Computed values

Σ5 (210)[001] symmetric tilt grain boundary in diamond-cubic Ge; r²SCAN (remark: from thin grains and few k-points, so it can be tenths of an eV off); computed band gap 0.48 eV